Computed values

Q: What does ωB97X-D3(BJ) give for the gas-phase TS for protolytic formation of Ta(CH3CH2O)Br4 from TaBr5 and CH3CH2OH with release of HBr (on the singlet surface)?
A: The H-Br distance (forming bond) is 1.55 Å and the H-Br Mayer bond order (forming bond) is 0.71.

Task: estimate the r²SCAN+rVV10 result for the band of the antisymmetric deformation of CH3 bonded to O (4 modes per cell) at the reacting site after the step N-H* + SiPh(OMe)3 → N-SiPh(OMe)2* + MeOH on β-Si3N4(0001) (NH2: 6.0 nm⁻², NH: 6.0 nm⁻²) (cell area 1.5 nm²) (remark: not checked against measurements; the product may have lower forms).
Answer: infrared intensity (per cell, field normal to the surface) 3.2 km/mol